Simulation summary

compound & symmetry & method & polycrystalline shear modulus in the Voigt-Reuss-Hill approximation [GPa] & Young's modulus (Voigt–Reuss–Hill average) [GPa] \\
\hline
CoNiAl₂ & Cmcm & EAM (force field) & 90.31 & 228.4 \\